## free-standing (100) slab of polar orthorhombic (Pca21) ZrO2 with 6 cation layers, polar axis: c, in-plane lattice: relaxed, reference area: as cut, adsorbates: none
r2SCAN+rVV10 results
remark: not checked against measurements; the film left that phase as it relaxed, and what it became depends on the search
larger principal in-plane strain with respect to bulk, tensile positive: 8.14 %
energy gained by relaxing the in-plane lattice: 122.0 meV per cation